Computed values

Q: What does r²SCAN give for wz-AlN:Be,Ti with 8.33% Be and 8.33% Ti as percentages of all cation sites (cell and ions relaxed to zero stress, single Al40Be4Ti4N48 SQS cell) (remark: the same calculation in r2SCAN+rVV10 missed its lab check)?
A: The high-frequency dielectric constant perpendicular to the c axis is 4.60 and the optical dielectric constant along the c-axis is 4.95.

Q: What does PBEsol give for wurtzite-structure Al0.83Sc0.17N with 12.5% of its cation sites occupied by Gd (cell and ions relaxed to zero stress, single Al34Sc8Gd6N48 SQS cell) (remark: the same calculation in r2SCAN+rVV10 missed its lab check)?
A: The high-frequency dielectric constant perpendicular to the c axis is 5.51 and the optical dielectric constant along the c-axis is 5.76.